Calculations on a (001)-oriented surface of rock salt YO (9.6 Å film) with SevenNet-0 (machine-learned potential) yield an E_surf of 0.63 J m-2. With DFT-LDA, we obtain for a (0001)-oriented surface of Mn3Ir (P6_3/mmc, hexagonal) (8.0 Å film) (remark: doubtful: it includes the strain energy of another functional's geometry) an E_surf of 3.55 J m-2. Calculations on a (110)-oriented surface of cubic HgTe (F-43m, cubic) (9.2 Å film) with MACE-MPA-0 (machine-learned potential) yield an E_surf of 0.10 J m-2. With RPBE, we obtain for the (10-10) surface of Ta2NbN3 (P-62m) (17.7 Å film) (remark: doubtful: it includes the strain energy of another functional's geometry) an E_surf of 3.11 J m-2.